First-principles data

Bi2HgPb2Te5 (space group R-3m, no. 166) by r²SCAN+rVV10 → magnetic moment per atom 0.00 μB/atom
GaO4ScZn (space group R3m, no. 160) by r²SCAN+rVV10 → magnetic moment per atom 0.00 μB/atom
NaPZn (space group P6_3/mmc, no. 194) by LAK → magnetic moment per atom 0.00 μB/atom
O11SrTa4 (space group P6_322, no. 182) by r²SCAN+rVV10 → magnetic moment per atom 0.00 μB/atom
Br2Mn (space group Pnnm, no. 58) by r²SCAN+U+rVV10 → magnetic moment per atom 0.00 μB/atom
InCrS2 (space group Cm) by r²SCAN+rVV10 → magnetic moment per atom 0.00 μB/atom
ThOS (space group P4/nmm) by DFT-r2SCAN → magnetic moment per atom 0.00 μB/atom
HfK2P2 (space group Ibam, no. 72) by r²SCAN+rVV10 → magnetic moment per atom 0.00 μB/atom
Br4LiMn (space group P2_1/c, no. 14) by DFT-HSE06 → magnetic moment per atom 0.67 μB/atom
H6OsY (space group I-4m2, no. 119) by DFT-r2SCAN (remark: the magnetic order is undecided) → magnetic moment per atom 0.12 μB/atom
Au3BiRb2 (space group R3m, no. 160) by DFT-PBE → magnetic moment per atom 0.00 μB/atom
CaTa2O6 (space group Pm-3) by DFT-r2SCAN → magnetic moment per atom 0.00 μB/atom
Pb(SCN)Cl (space group C2/m) by DFT-r2SCAN → magnetic moment per atom 0.00 μB/atom
Y3CuO6 (space group P-1) by r²SCAN+rVV10 → magnetic moment per atom 0.00 μB/atom
BrPoRh (space group C2/m, no. 12) by r²SCAN+rVV10 → magnetic moment per atom 0.00 μB/atom
Hf3N2S (space group R3m, no. 160) by DFT-r2SCAN → magnetic moment per atom 0.00 μB/atom
Hg2PbS2Se (space group P1, no. 1) by HSE06+D3 → magnetic moment per atom 0.00 μB/atom
PbGe4S5 (space group Amm2) by vdW-DF3-opt2 → magnetic moment per atom 0.00 μB/atom
YbHgSn (space group P-62m) by DFT-r2SCAN → magnetic moment per atom 0.00 μB/atom
CsMoO4Tl (space group I-4, no. 82) by DFT-r2SCAN → magnetic moment per atom 0.00 μB/atom
CaGeTe2 (space group P4/mmm, no. 123) by r²SCAN+rVV10 → magnetic moment per atom 0.00 μB/atom
BiNaO6Ti2 (space group Pmc2_1, no. 26) by DFT-r2SCAN → magnetic moment per atom 0.00 μB/atom
AlTaTe (space group P4/nmm, no. 129) by DFT-PBEsol → magnetic moment per atom 0.00 μB/atom
ScAl3 (space group I4/mmm) by DFT-r2SCAN → magnetic moment per atom 0.00 μB/atom
LiPb2 (space group I4_1/amd, no. 141) by DFT-r2SCAN → magnetic moment per atom 0.00 μB/atom
GaITe (space group Pnnm, no. 58) by r²SCAN+rVV10 → magnetic moment per atom 0.00 μB/atom
PmTmMg2 (space group Fm-3m) by DFT-r2SCAN (remark: 4f moments left out) → magnetic moment per atom 0.00 μB/atom
SrAuSb (space group P-6m2) by DFT-PBEsol → magnetic moment per atom 0.00 μB/atom
Ag3CuMg5 (space group P-31m, no. 162) by DFT-r2SCAN → magnetic moment per atom 0.00 μB/atom
B4F3H3N4 (space group R3, no. 146) by r²SCAN+rVV10 → magnetic moment per atom 0.00 μB/atom
BeCTi (space group P6_3/mmc, no. 194) by DFT-r2SCAN → magnetic moment per atom 0.00 μB/atom
Cs3KTe2 (space group Cmcm) by DFT-r2SCAN → magnetic moment per atom 0.00 μB/atom